At the PET-MAD, by classical dynamics level, layered antiperovskite Li7O2Br3 (I4/mmm) (element: Li, temperature: 600, vacancies: 2) shows a log10 of the Li tracer diffusion coefficient (or its upper bound) at 600 K with 2% Li vacancies, from MD with a universal interatomic potential of -7.09 cm²/s, a log₁₀ Li-ion conductivity (or upper bound) at 600 K with 2% Li vacancies from MD with a universal interatomic potential of -1.73 S/cm and an Ea for Li diffusion (2% Li-site vacancies, uMLIP-MD) of 0.30 eV.